{"formula": "MoSr3O6", "sg": "P2_1/c, monoclinic", "case": "(100) plane strained biaxially by -2%", "xc": "DFT-r2SCAN", "volume [Å³/atom]": 14.6}
{"formula": "FeRbO6I", "sg": "P312, trigonal", "xc": "SCAN", "remark": "doubtful: it includes the strain energy of another functional's geometry", "formation enthalpy [eV per atom]": -1.15}
{"formula": "Al2B2N3As", "sg": "Imm2, orthorhombic", "xc": "DFT (LDA)", "computed bandgap energy [eV]": 1.15}
{"formula": "ScYCS", "sg": "P6_3mc, hexagonal", "xc": "DFT-PBEsol", "remark": "without LO-TO splitting", "highest optical phonon frequency at Γ [1/cm]": 568}
{"formula": "AlSnMg6", "sg": "P4/mmm, tetragonal", "case": "cell parameters taken from Mg6GaAl", "xc": "DFT-r2SCAN", "remark": "doubtful: the k-mesh, or the interpolation on it, may be too coarse", "elastic constant C44 [GPa]": 28.14}
{"formula": "Ga4BP5", "sg": "R3m, rhombohedral", "xc": "PET-OMat-S (machine-learned potential)", "remark": "without LO-TO splitting", "highest optical phonon frequency at Γ [1/cm]": 708}
{"formula": "NiFeTaTi", "sg": "F-43m, cubic", "xc": "MACE-MPA-0 (machine-learned potential)", "GH [GPa]": 40.60, "Young's modulus (Voigt–Reuss–Hill average) [GPa]": 113.0, "elastic constant C11 [GPa]": 212.4, "elastic constant C12 [GPa]": 155.1, "elastic constant C44 [GPa]": 51.26, "Voigt-Reuss-Hill Poisson ratio ν_VRH": 0.392}
{"formula": "TaZrHfS6", "sg": "Cm, monoclinic", "xc": "rVV10", "formation enthalpy [eV per atom]": -1.49}